First-principles data

Formula	Space group	System	Method	Remark	Surface energy σ [J/m2]
(11$\bar{2}$0) C$_2$InSSc$_4$ surface	P$\bar{6}$m2	8.4 Å film	HISS	doubtful: it includes the strain energy of another functional's geometry	1.73
TiPt2Cu	P4/mmm	(110) surface, 4.6 Å film	EAM (force field)	-	1.82
(100) Mo$_3$Ti$_2$ surface	C2/m	12.7 Å film	GGA-PBEsol	-	2.50
(001) Au$_2$Nb$_2$V surface	I4/mmm	22.8 Å film	GGA-PBEsol	-	1.68
(010) Cd$_2$HgTe$_3$ surface	Imm2	13.8 Å film	HSE	-	0.23
(010) Al$_3$P$_2$Sb surface	Imm2	12.1 Å film	GGA-PBEsol	-	0.97
(11$\bar{2}$0) Ba$_2$IrNiZn$_6$ surface	R$\bar{3}$m	6.6 Å film	GGA-PBEsol	-	1.00
(010) Ca$_3$Sr$_4$Zn$_2$ surface	C2/m	4.2 Å film	HSE	doubtful: it includes the strain energy of another functional's geometry	0.44
Nb2W6Mo3	C2/m	(100) surface, 14.2 Å film	r²SCAN	-	3.65
WMoAl2	P4mm	(110) surface, 9.1 Å film	PET-OMAD-S (machine-learned potential)	-	2.18
2H-CuAlO2	P63/mmc	(10-10) surface, 9.9 Å film	r²SCAN+D3(BJ)	-	1.42
Ni2AuGa	Pmma	(100) surface, 8.9 Å film	MACE-MPA-0 (machine-learned potential)	-	1.47
(100) baddeleyite-type HfO$_2$ surface	-	10.0 Å film	r²SCAN+SOC	doubtful: it includes the strain energy of another functional's geometry	1.91
(10$\bar{1}$0) CoFe$_2$Ni$_3$ surface	P$\bar{3}$m1	8.5 Å film	GGA-PBEsol	-	2.73
CdSnSb2	I-42d	(110) surface, 13.8 Å film	DFT-LDA	doubtful: it includes the strain energy of another functional's geometry	0.59
(110) Rh$_4$Sc$_5$Zr surface	P4/mmm	9.0 Å film	PET-OMat-S (machine-learned potential)	-	1.42